DFT results

Calculations on a Zn atom (bonded to 4 O; 3.40 Å from the defect) at interstitial H (charge -1; as H on metal; nearest metals Zn at 1.6 Å, Zn at 1.7 Å, In at 3.3 Å, Zn at 3.4 Å and Zn at 3.4 Å) in a-InGaZnO₄ (low density, 5.24 g/cc) with r²SCAN (remark: not checked against measurements; a learned potential made the glass; usually not the lowest form at this charge; without the cell's charged background, about 0.2 eV higher per unit of positive charge; with the core hole its sign may differ) yield an initial-state ΔBE(Zn 1s) vs. the Zn mean in the defect-free film of -0.55 eV and a Zn 1s binding energy shift without final-state effects, relative to the same atom in the absence of the defect of -0.31 eV.